Q: What does rev-vdW-DF2 give for the band of the symmetric N-H stretch of weakly hydrogen-bonded NH2 bonded to Si (2 modes per cell) at the reacting site after the step N-MoF5* + N2H4 → N-MoF4(NHNH2)* + HF (earlier: MoF6 binds at N-H and loses F as HF; one surface proton had also moved) on β-Si₃N₄(0001) with NH₂ and NH coverages of 6.0 and 6.0 nm⁻² (cell area 1.5 nm²) (remark: not checked against measurements; the product may have lower forms)?
A: The IR intensity per cell from the dynamic dipole normal to the surface is 2.8 km/mol.

Task: estimate the r²SCAN+rVV10 result for the band of the Mo-O stretch of O bonded to Mo and Si (mixed with the Si-O stretch of O bonded to Mo and Si; one mode per cell) at the reacting site before the step O-MoCl4* + NH3 → O-MoCl3(NH2)* + HCl (earlier: MoCl5 binds at O-H and loses Cl as HCl) on hydroxylated α-cristobalite SiO₂(101) (single silanols, 4.9 OH/nm²) (cell area 1.6 nm²) (remark: not checked against measurements).
Answer: IR intensity per cell from the dynamic dipole normal to the surface 370 km/mol

Q: What does GGA-PBEsol give for the band of the symmetric Si-H stretch of SiH3 bonded to Ge (one mode per cell) at the reacting site after the step SiH4(g) → SiH3* + H* (at the two atoms of one dimer (bare Si and bare Ge)) on Si(001)-(2×1) slab with the remaining surface sites passivated by hydrogen (cell area 2.4 nm²) (remark: not checked against measurements; the product may have lower forms)?
A: The IR intensity per cell from the dynamic dipole normal to the surface is 20 km/mol.

Q: What does GGA-PBEsol give for the band of the bend of H bonded to two Ge (mixed with the bend of GeH bonded to two Ge; the higher in wavenumber of 2 such; one mode per cell) at the reacting site after the step H* + H* → H2(g) (with both atoms from the first of two neighbouring top atoms that aren't dimerised (GeH-H and GeH-H); each site atom also has an outer H) on Ge(001)-(2×1) surface covered with adsorbed hydrogen (cell area 2.6 nm²) (remark: not checked against measurements; the product may have lower forms)?
A: The IR intensity per cell from the dynamic dipole normal to the surface is 1.6 km/mol.

Q: What does GGA-PBEsol give for the band of the O-H stretch of OH bonded to Hf (3 modes per cell) on hydroxylated m-HfO₂(1̄11) with 2.3 terminal OH, 2.3 bridging OH and 2.3 adsorbed H₂O per nm² (cell area 1.3 nm²) (remark: not checked against measurements)?
A: The IR intensity per cell from the dynamic dipole normal to the surface is 21 km/mol.

Task: estimate the rev-vdW-DF2 result for the band of the bend of OH bonded to two Al and Mo (the 2nd highest in wavenumber of 4 such; one mode per cell) at the reacting site after the step O-H* + MoOCl4 → O-MoOCl3* + HCl on hydroxyl-terminated α-Al₂O₃(0001) (15.3 μ-OH/nm²) (cell area 1.4 nm²) (remark: not checked against measurements; the product may have lower forms).
Answer: IR intensity per cell from the dynamic dipole normal to the surface 45 km/mol